First-principles data

compound	space group	case	functional	result
HfTeF2	P4/mmm	+1% biaxial strain in the (001) plane	DFT-PBEsol	strain normal to the (001) plane -0.088 %
TaSbO$_{5}$	Pm	-	HSE06@PBE	computed band gap 3.29 eV